{"compound": "hafnium zirconium nitride HfZr₂N", "space_group": "No. 36", "system": "(010) surface", "method": "r²SCAN", "work function [eV]": 3.39}
{"compound": "ordered Ba₀.₅Sr₀.₅CeO₃", "space_group": "No. 26", "method": "r²SCAN", "net magnetic moment [μB/atom]": 0.00}
{"compound": "As₃Te₂", "space_group": "No. 166", "method": "r2SCAN+rVV10", "formation energy [eV/atom]": 0.07}
{"compound": "dysprosium nickel arsenide DyNi₄As₂", "space_group": "No. 136", "method": "r²SCAN", "density [g/cm³]": 9.41, "energy above competing phases [meV/atom]": 6, "states at Fermi level [per eV per atom]": 0.71}